DFT results

Within HSEsol, USiS (space group P4/nmm) is found to have a theoretical band gap of 0.00 eV.
Within HSE06, YAlGeO5 (space group Pbam) ([100], [001] shear strain component = +3.38%) is found to have a theoretical band gap of 5.90 eV.